Simulation summary

a-SiO2 with a surface OH coverage of 4.1 per nm², reaction O-[C4H12NSi]* + HfCp(NMe2)3 → O-Hf(C5H5)(NMe2)2* + [C4H12NSi]NMe2 (HfCp(NMe2)3 = (cyclopentadienyl)tris(dimethylamido)hafnium) at a full inhibitor layer of bis(dimethylamino)dimethylsilane (bound by SiMe2(NMe2)2 + H* → SiC4H12N* + C2H7N; 2.1 per nm²), surface cell area 1.45 nm², p = 10 Pa; transition-state theory on optB88-vdW//r2SCAN+rVV10 (remark: not checked against measurements; an unconfirmed saddle; one patch of a glass that a learned potential made; the slab has a lower form; with estimated vibrations); log10(k/s⁻¹) from the adsorbed state at 250 °C -14.8